First-principles data

rigid-ion Morse (force field) run on rutile germania, uniaxially strained by +2% along [100], zero transverse strain finished: energy relative to the unstrained cell = 4.893 meV/atom, uniaxial stress, positive in tension = 8.153 GPa
PET-MAD-S 1.6 (machine-learned potential) run on β-AuTi3 (Pm-3n), +1.6% biaxial strain in (001), no Poisson relaxation finished: energy relative to the unstrained cell = 8.496 meV/atom, mean in-plane stress, positive in tension = 5.029 GPa